DFT results

crystal, space group, case, expt., theory, remark, result
ZrFe6P4, P-6m2, -, -, PBEsol+DMFT, -, largest long-lived d-shell local moment in the paramagnetic state 0.270 Bohr magnetons; highest instantaneous on-site magnetic moment of the d electrons 1.694 Bohr magnetons; QP mass enhancement 1.401
tetragonal Ti5Co4Al, P4/mmm, -, -, PET-OMat-S (machine-learned potential), -, E_form -0.38 eV per atom
monoclinic Cd5SSeTe3, Cm, -, -, PET-OMat-S (machine-learned potential), without LO-TO splitting, highest phonon wavenumber at q = 0 (without LO–TO splitting) 244 cm⁻¹
tetragonal BaTa4O6, P4/mmm, -, -, MACE-MPA-0 (machine-learned potential), -, Hill-averaged shear modulus GH 81.39 GPa; polycrystalline Young's modulus (Hill) 213.9 GPa; stiffness matrix element C11 353.0 GPa; stiffness matrix element C12 133.4 GPa; stiffness matrix element C13 143.5 GPa; stiffness matrix element C33 220.2 GPa
trigonal Zr2TiVS8, P-3m1, at 1 GPa, -, r²SCAN+D3(BJ)+SOC, -, magnetic moment per atom 0.08 μ_B/atom
orthorhombic SeOH2, Pca21, at 4.5 GPa, -, HSE06+D3, -, electron effective mass 0.36 m_e
VCu2Ge, I4/mmm, -, -, DFT (PBEsol), -, cell volume per atom 12.7 A^3/atom
tetragonal MnFeGe2, P4/mmm, -1.5% (100) biaxial strain, -, r2SCAN meta-GGA, doubtful: this method may have relaxed the cell to another structure than the given one, DOS within ~0.2 eV of EF 0.575 states/eV per atom; mean Fermi speed 4.627 10⁵ m/s; spin polarisation in the vicinity of the Fermi level -25.59 %; largest single-site spin moment (m_max) 3.783 Bohr magnetons; mean biaxial stress (tension positive) 3.221 GPa
tetragonal Mg2CdZn2O5, I-4m2, -, -, DFT (PBEsol), -, electron effective mass 0.21 m_e
trigonal Rb2CuNiCl6, P-3m1, -, -, MACE-MPA-0 (machine-learned potential), -, cell volume per atom 26.3 A^3/atom
trigonal MnS2, P-3m1, -, "MnS2 (pyrite, Pa-3): ordered moment = 5 μB (for Mn)", DFT-LDA, -, DOS within ~0.2 eV of EF 0.753 states/eV per atom; mean Fermi speed 3.137 10⁵ m/s; spin polarisation in the vicinity of the Fermi level -25.39 %; largest single-site spin moment (m_max) 2.191 Bohr magnetons; MAE (positive for easy axis) -0.085 meV per atom; K_MCA (> 0 for an easy axis) -0.911 MJ/m³
monoclinic Rh4Ni3, Cm, -, -, SevenNet-0 (machine-learned potential), -, cell volume per atom 13.0 A^3/atom